r2SCAN+rVV10//rev-vdW-DF2 gives Ni(CH2CHCH2)2 adsorbed on Si-terminated NiSi2(111) precovered with 5.2 I per nm² (1.15 nm² cell) (remark: the same calculation in rev-vdW-DF2 missed its lab check on clean surfaces) an adsorption energy (negative values indicate binding) of -2.07 eV and a ΔE_ads relative to the clean surface (positive = weaker adsorption) of 1.11 eV. r2SCAN ΔSCF predicts that the (Zr(Sc) + Vac(O)) complex in C-type scandium(III) oxide (charge +1, on the Sc site with 6 O at 2.08 to 2.16 Å, atom: O with 1 Zr at 2.09 Å and 3 Sc at 2.12 to 2.18 Å, 2.1 Å from the defect) (remark: such values missed their lab check) has a ΔBE(O 1s) vs. defect-free bulk of 0.50 eV, an initial-state term of ΔEB(O 1s) (defective minus perfect crystal) of 0.60 eV and a core-hole screening component of the oxygen 1s XPS chemical shift vs. the defect-free crystal of -0.10 eV.